First-principles data

compound	space group	method	plasma frequency ωp [eV]	rms band velocity at the Fermi level [×10⁵ m/s]	figure of merit ρ0λ [×10⁻¹⁶ Ω m²]	ħω_p,min [eV]	maximum plasma energy ħω_p [eV]	figure of merit ρλ along the optimal transport axis [×10⁻¹⁶ Ω m²]
Sr3PdZn3	C2/m	r2SCAN meta-GGA	3.01	3.93	24.2	2.18	3.65	17.6
La3Ru2Ge4	C2/m	r2SCAN meta-GGA	2.49	3.18	27.1	1.74	2.81	21.3
HfPd2	I4/mmm	r2SCAN meta-GGA	4.82	5.04	11.8	4.03	5.18	10.6
Sn6As2TeS3	C2/m	r²SCAN+rVV10	3.18	5.11	26.6	2.61	3.76	20.2
Ba4Pd2O	I4/mmm	r2SCAN meta-GGA	2.75	3.81	26.8	1.98	3.06	22.8
MnFe2Co3	P4/mmm	r2SCAN meta-GGA	4.73	8.26	19.2	4.57	5.04	17.8
Ca2Zn3GaGe4	P-4m2	r2SCAN meta-GGA	4.90	9.97	23.1	0.97	5.96	15.8
Pd6Ga2P	P-62m	r2SCAN meta-GGA	4.60	5.89	14.4	4.13	5.43	10.6
MgZrTi	P4/nmm	r2SCAN meta-GGA	3.15	2.82	15.4	1.73	3.65	11.5
Cu3PTe4	Pmn21	r²SCAN+rVV10	0.91	2.65	167	0.78	1.07	123
Sc4Ta2In3N3	C2/c	r2SCAN meta-GGA	2.89	4.69	29.7	1.21	3.50	20.6
Sc4Ru2CuIn	R-3m	r2SCAN meta-GGA	4.19	4.62	13.9	4.06	4.25	13.4
Ca3Ag3Al	C2/m	r2SCAN meta-GGA	3.30	4.13	20.6	2.34	3.87	15.4
Au4In2Ga	Cmcm	r2SCAN meta-GGA	5.14	8.41	16.6	4.57	5.55	14.6
Pt7Cu3	C2/m	r2SCAN meta-GGA	4.57	4.06	10.9	3.57	5.23	8.89
V3Co2Ga2	R-3m	r2SCAN meta-GGA	2.31	2.10	20.4	1.70	2.55	16.6